Task: estimate the the Bethe-Salpeter equation (on r²SCAN's bands) result for RbLuS2 (R-3m) (gap: HSE06).
Answer: binding energy of the lowest singlet exciton by the Bethe-Salpeter equation 0.495 eV, height of the first bright exciton above the lowest singlet 0.000 meV, total oscillator strength of the first bright exciton 0.70 per nm³, best-polarised oscillator strength of the first bright exciton 1.0 per nm³ and height of the lowest singlet exciton above the lowest triplet 122.0 meV

Q: What does DFT (r2SCAN) give for Rh2BeGe (Fm-3m)?
A: The theoretical band gap is 0.00 eV.

Q: What does hybrid DFT (HSE06) give for Na3LuCl6 (P21/c)?
A: The theoretical least direct gap is 6.78 eV.

Task: estimate the DFT (r2SCAN) result for Ba5Ta2O10 (C2/m).
Answer: energy of formation -3.07 eV/atom

Task: estimate the DFT (r2SCAN) result for BaAc2MgO5 (I4/mcm, No. 140).
Answer: net moment 0.00 μB/atom

Q: What does Quantum ESPRESSO (PBE, equivalent core) give for the +0.5%-strained HO–Si(NH)–S–Si–SH dimer surface?
A: The O 1s shift is -0.52 eV and the Si 2p shift of the right atom is 0.96 eV.

Task: estimate the r²SCAN+rVV10 result for the (001) surface of Ba2Ru2HgAs2 (P21/m).
Answer: work function 3.28 eV

Task: estimate the G₀W₀@r²SCAN result for BaInAlTe4 (P4/nbm, No. 125) (start: r²SCAN).
Answer: least direct gap by G0W0 from r2SCAN 2.27 eV and excess of the least direct gap over the band gap by G0W0 from r2SCAN 0.00 eV

Task: estimate the vdW-DF3-opt2 result for a (001) slab of TlBiCl6 (C2, No. 5).
Answer: ionization energy 7.77 eV

Task: estimate the DFT (r2SCAN) result for a (111) slab of SmVB4 (Pbam, No. 55).
Answer: surface energy 2.84 J/m2

Q: What does DFT (r2SCAN) give for a (211) slab of YAg (Pm-3m, No. 221)?
A: The surface energy is 1.16 J/m2.

Q: What does hybrid DFT (HSE06) give for Ca3SbN (Pm-3m)?
A: The theoretical least direct gap is 1.09 eV.